First-principles data

| compound | symmetry | system | method | remark | result | experiment |
|---|---|---|---|---|---|---|
| Sn₂Ge₇C₃ | Cm | neutral missing Ge atom (site 1 of 7), 48-atom supercell | r2SCAN+SOC | - | density of states within about 0.4 eV of the Fermi level 0.156 states/eV per atom | - |
| VTi₅N₃ | Cmmm | Cr substituting for vanadium, substituted fraction x = 1/4 | DFT-PBEsol | - | density of states within about 0.4 eV of the Fermi level 0.550 states/eV per atom; spin polarisation near the Fermi level 0.37 %; net spin moment of the cell 0.683 μB; largest spin moment on one atom 0.471 μB | - |
| Al₅Ti | Cmmm | neutral H in an interstitial position, 36-atom supercell | DFT-PBEsol | - | density of states within about 0.4 eV of the Fermi level 0.560 states/eV per atom | - |
| Ti₃TaC₄ | Cmmm | Hf substituting for Ti (site 1 of 2), substituted fraction x = 1/12 | hybrid DFT (HSE06) | - | density of states within about 0.4 eV of the Fermi level 0.178 states/eV per atom | - |
| face-centered cubic Ni | - | - | PBEsol+SOC | - | density of states within about 0.4 eV of the Fermi level 1.522 states/eV per atom; largest spin moment on one atom 0.613 μB; largest orbital moment on one atom, in size 0.044 μB | ordered moment 0.6 μB (fcc, for Ni, 0 K, neutron diffraction) |
| Sn₃Ge₄Si₅ | Pm | neutral missing Si atom (site 5 of 5), 24-atom supercell | DFT-PBEsol | - | density of states within about 0.4 eV of the Fermi level 0.238 states/eV per atom | - |
| TaPd | P4/nmm | Gd substituting for Ta, 1 in 16 | DFT-PBEsol | - | density of states within about 0.4 eV of the Fermi level 0.534 states/eV per atom; spin polarisation near the Fermi level -0.11 %; net spin moment of the cell 6.998 μB; largest spin moment on one atom 6.905 μB | - |
| InTi₃N | Cmmm | B substituting for N, substituted fraction x = 1/6 | r2SCAN+SOC | - | density of states within about 0.4 eV of the Fermi level 0.637 states/eV per atom | - |
| Ga₃CuTi₃ | C2/m | - | hybrid DFT (HSE06) | - | density of states within about 0.4 eV of the Fermi level 0.479 states/eV per atom | - |
| Zr₃Hf₄C₂N₅ | Cm | P substituting for C (next to 3 Hf and 3 Zr), substituted fraction x = 1/6 | DFT (r2SCAN) | - | density of states within about 0.4 eV of the Fermi level 0.283 states/eV per atom | - |
| CoTlF₆ | R3̄ | Pb substituting for Tl, substituted fraction x = 1/4 | vdW-DF2 | doubtful: the run may have ended in a false, metastable or unconverged electronic or spin state | density of states within about 0.4 eV of the Fermi level 0.499 states/eV per atom; spin polarisation near the Fermi level -50.72 %; net spin moment of the cell 13.15 μB; largest spin moment on one atom 2.926 μB | - |
| MnFe3Si4 | R3 | - | hybrid DFT (HSE06) | - | density of states within about 0.4 eV of the Fermi level 0.186 states/eV per atom; spin polarisation near the Fermi level 28.48 %; largest spin moment on one atom 3.268 μB | - |
| MoTaS₃Se | P1 | - | rVV10 | - | density of states within about 0.4 eV of the Fermi level 0.530 states/eV per atom | - |
| TaPd2 | Immm | - | r2SCAN+SOC | - | density of states within about 0.4 eV of the Fermi level 0.556 states/eV per atom | - |
| GaCoRhFe | F4̄3m | Sn substituting for Ga, substituted fraction x = 1/8 | DFT (r2SCAN) | doubtful: the average over energy may be far from the value at the Fermi level itself, and can even change the other way | density of states within about 0.4 eV of the Fermi level 0.252 states/eV per atom; spin polarisation near the Fermi level 40.72 % | - |
| TaSn₂TiSe₈ | C2/m | neutral Sn self-interstitial, 24-atom supercell | SCAN+rVV10 | - | density of states within about 0.4 eV of the Fermi level 0.341 states/eV per atom | - |